1. Si, Pd_Si, charge +1, spin 1/2, about C3v symmetry, nucleus: Si with 4 Si at 2.35 to 2.36 Å, 3.76 Å from the atom with the most spin, mean of 3 alike: DD-PBE0 on HSE06 geometries atomic spin population (Voronoi partitioning) 0.032 electrons
2. HfO2 (space group Pca21), vacancy of Hf, charge -3, spin 1/2, about C1 symmetry, nucleus: Hf with 7 O at 2.03 to 2.26 Å, 3.2 Å from the atom with the most spin: DD-PBE0 on HSE06 geometries (remark: this charge is never the stable one; the electron may be partly the host's own) atomic spin population (Voronoi partitioning) -0.003 electrons
3. 4H-SiC, Vac_C–P_C complex, 4H polytype, charge +2, spin 1/2, on the quasi-cubic site of C and the quasi-cubic site of C, about C1 symmetry, nucleus: Si with 2 C at 1.87 Å, 1 P at 2.21 Å and 1 Si at 2.63 Å, 3.23 Å from the atom with the most spin: DD-PBE0 on HSE06 geometries atomic spin population (Voronoi partitioning) 0.127 electrons
4. quartz (SiO₂) (space group P3₂21, trigonal), F_O–C_Si complex, charge 0, spin 1/2, about C1 symmetry, nucleus: C with 3 O at 1.34 to 1.37 Å, part of the defect and with the most spin: r²SCAN on HSE06 geometries atomic spin population (Voronoi partitioning) 0.672 electrons